Calculated properties

CH3CCH3/W(110) / rev-vdW-DF2 / d(C_ads–W_surf), shortest: 2.20 Å / d(H_ads–W_surf), shortest: 1.95 Å / longest C–H bond in the adsorbed species: 1.21 Å / largest C-C bond length inside the adsorbate: 1.53 Å